InGa2Al3P6 (Cm)
functional: DFT (PBEsol)
a: 12.95 Å
unit-cell parameter b: 3.905 Å
c: 11.06 Å

Zr3Ti10Mo2N15 (P1), close pair
functional: DFT (r2SCAN)
shortest Mo–Mo distance: 2.771 Å

HfTaB4 (Immm)
functional: DFT (PBEsol)
ΔH_f: -0.91 eV atom⁻¹

AgCuAl (Imm2), (010) surface, 7.9 Å film
functional: DFT (PBE)
electron work function: 3.83 eV

diantimony triselenide (Pnma)
functional: DFT-LDA
calculated minimum direct band gap: 0.802 eV
experiment: smallest direct gap = 1.22 eV

Sc2AlN3 (C2/c), (010) surface, 9.3 Å film
functional: vdW-DF-cx
remark: doubtful: it includes the strain energy of another functional's geometry
surface energy γ: 2.99 J/m²

Sc2O2Se (I4/mmm), neutral v_Sc defect, 45-atom supercell, referenced to the pure elements
functional: DFT (PBEsol)
remark: doubtful: it includes the strain energy of another functional's geometry
ΔE_f: 8.65 eV

GaIn2P3 (P3m1), neutral P_i defect, 24-atom supercell, referenced to the pure elements
functional: DFT (PBE)
remark: doubtful: it includes the strain energy of another functional's geometry
ΔE_f: 2.92 eV